orthorhombic Fe2 Mn1 Si3 [Cmmm] by DFT (PBEsol) → B0 189 GPa